revPBE0 gives In2SbBi in I-42d (remark: doubtful: the k-mesh, or the interpolation on it, may be too coarse) a calculated lowest direct bandgap of 0.465 eV.
DFT (LDA) predicts that rhombohedral germanium monohydride in R-3m (remark: doubtful: it relaxed to a cell whose proportions differ from the given one's by over 8%) has a calculated lowest direct bandgap of 0.688 eV.